Computed values

Formula  Symmetry  Theory  Result
monoclinic Pr(HF)(BF4)2F  P21/m, no. 11  r²SCAN  field gradient Vzz (H) 3.18 ×10²¹ V/m²; field gradient's asymmetry (H) 0.03; quadrupole coupling size (H) 0.220 MHz; highest NQR line (H) 0.166 MHz
orthorhombic Mg2ZnSn2  Ibam, no. 72  r²SCAN  field gradient Vzz (Mg) -0.18 ×10²¹ V/m²; field gradient's asymmetry (Mg) 0.36; quadrupole coupling size (Mg) 0.847 MHz; highest NQR line (Mg) 0.248 MHz; field gradient Vzz (Zn) 0.96 ×10²¹ V/m²; field gradient's asymmetry (Zn) 0.42
orthorhombic CrSI  Pmmn, no. 59  r²SCAN+rVV10  field gradient Vzz (Cr) -0.86 ×10²¹ V/m²; field gradient's asymmetry (Cr) 0.52; quadrupole coupling size (Cr) 3.13 MHz; highest NQR line (Cr) 1.63 MHz; field gradient Vzz (S) -1.86 ×10²¹ V/m²; field gradient's asymmetry (S) 0.58
orthorhombic BaPt3GeP  Cmcm, no. 63  r²SCAN  field gradient Vzz (Ba) 5.07 ×10²¹ V/m²; field gradient's asymmetry (Ba) 0.47; quadrupole coupling size (Ba) 28.9 MHz; highest NQR line (Ba) 15.0 MHz; field gradient Vzz (Ge) 8.83 ×10²¹ V/m²; field gradient's asymmetry (Ge) 0.49
rhombohedral PdSe  R3m, no. 160  r²SCAN  field gradient Vzz (Se) 2.39 ×10²¹ V/m²; field gradient's asymmetry (Se) 0.02
hexagonal PrPdAl  P-62m, no. 189  r²SCAN  field gradient Vzz (Al) -1.10 ×10²¹ V/m²; field gradient's asymmetry (Al) 0.39; quadrupole coupling size (Al) 3.90 MHz; highest NQR line (Al) 1.14 MHz
orthorhombic W2Mo3Si3  Ibam, no. 72  r²SCAN  field gradient Vzz (W) -10.5 ×10²¹ V/m²; field gradient's asymmetry (W) 0.63
cubic Cu3ZnFe4O12  Im-3, no. 204  r²SCAN+U  field gradient Vzz (Cu) -12.5 ×10²¹ V/m²; field gradient's asymmetry (Cu) 0.25; quadrupole coupling size (Cu) 66.7 MHz; highest NQR line (Cu) 33.7 MHz; field gradient Vzz (Zn) -1.21 ×10²¹ V/m²; field gradient's asymmetry (Zn) 0.00
CaScRuO6  P-31c  r²SCAN  field gradient Vzz (O) -3.86 ×10²¹ V/m²; field gradient's asymmetry (O) 0.76; quadrupole coupling size (O) 2.39 MHz; highest NQR line (O) 0.658 MHz
orthorhombic CaNiTa2N4  Cmcm, no. 63  r²SCAN  field gradient Vzz (Ca) 3.14 ×10²¹ V/m²; field gradient's asymmetry (Ca) 0.14; quadrupole coupling size (Ca) 3.10 MHz; highest NQR line (Ca) 0.664 MHz; field gradient Vzz (Ni) -2.15 ×10²¹ V/m²; field gradient's asymmetry (Ni) 0.81
tetragonal CaMg6Ga2  P4/mmm, no. 123  r²SCAN  field gradient Vzz (Ca) 0.66 ×10²¹ V/m²; field gradient's asymmetry (Ca) 0.00; quadrupole coupling size (Ca) 0.653 MHz; highest NQR line (Ca) 0.140 MHz; field gradient Vzz (Ga) 0.03 ×10²¹ V/m²
tetragonal Ce2TaIr4Si3  P-4m2, no. 115  r²SCAN  field gradient Vzz (Ta) 11.4 ×10²¹ V/m²; field gradient's asymmetry (Ta) 0.00; quadrupole coupling size (Ta) 878 MHz; highest NQR line (Ta) 188 MHz
orthorhombic SrLaCuTeS2  Cmcm, no. 63  r²SCAN+rVV10  field gradient Vzz (Te) -12.1 ×10²¹ V/m²; field gradient's asymmetry (Te) 0.14; field gradient Vzz (S) 4.84 ×10²¹ V/m²; field gradient's asymmetry (S) 0.17; quadrupole coupling size (S) 8.12 MHz; highest NQR line (S) 4.08 MHz
monoclinic Ag2TeS  C2, no. 5  r²SCAN  field gradient Vzz (Ag) -8.91 ×10²¹ V/m²; field gradient's asymmetry (Ag) 0.98; field gradient Vzz (Te) 22.0 ×10²¹ V/m²; field gradient's asymmetry (Te) 0.16; field gradient Vzz (S) 4.08 ×10²¹ V/m²; field gradient's asymmetry (S) 0.57
tetragonal V2Rh3In  P4/mmm, no. 123  r²SCAN  field gradient Vzz (V) 1.03 ×10²¹ V/m²; field gradient's asymmetry (V) 0.00; quadrupole coupling size (V) 1.30 MHz; highest NQR line (V) 0.278 MHz; field gradient Vzz (In) -5.65 ×10²¹ V/m²; field gradient's asymmetry (In) 0.00
orthorhombic YAgSnS4  Imma, no. 74  r²SCAN  field gradient Vzz (Ag) 1.80 ×10²¹ V/m²; field gradient's asymmetry (Ag) 0.46; field gradient Vzz (Y) 4.70 ×10²¹ V/m²; field gradient's asymmetry (Y) 0.72; field gradient Vzz (Sn) -4.28 ×10²¹ V/m²; field gradient's asymmetry (Sn) 0.59